DFT results

Calculations on the reaction Ru(PhEt)(Et-chd·H)* + H2 → RuH(PhEt)(Et-chd·H)* + H* (with that H on an atom that held the fragment) on amorphous SiO2 with 4.1 OH per nm², carrying the product of O-H* + Ru(PhEt)(Et-chd) → O-Ru(PhEt)(Et-chd·H)* (1.45 nm² cell, gas at 10 Pa) with transition-state theory on HSE06-D3(BJ)//r2SCAN+rVV10 (remark: not checked against measurements; a by-product's leaving isn't counted; a lower path may exist; a product has no bond to the surface, and might desorb; one patch of a glass that a learned potential made; other bonds change too; the precursor's own reaction is doubtful; the product can fall back, so it assumes a further step that takes 1 s; the saddle may be that of another motion; the slab has a lower form; with estimated vibrations) yield a log10 of net reaction events per site per second at 150 °C, disregarding competing reactions of -4.1, a log10 of net reaction events per site per second at 250 °C, disregarding competing reactions of -5.1, a log10 of net reaction events per site per second at 350 °C, disregarding competing reactions of -5.9 and a log10 of net reaction events per site per second at 450 °C, disregarding competing reactions of -6.5. With DFT-LDA, we obtain for germanium-alloyed rutile TiO₂ containing 1 Ge in place of Ti per 8 formula units ((001) film at +2% biaxial strain, space group C2/m, the ideal rutile cell's axes a ≤ b, single domain at 0 K and fixed strain) (remark: the same calculation in r2SCAN+rVV10 missed its lab check; functionals disagree on whether it's polar; undoped rutile TiO2 comes out much too soft) an orientationally averaged static dielectric constant of 220, an out-of-plane ε(0) of 205, a static εr (E ∥ a) of 228, a b-axis static dielectric constant of 228 and a static permittivity εc of 205.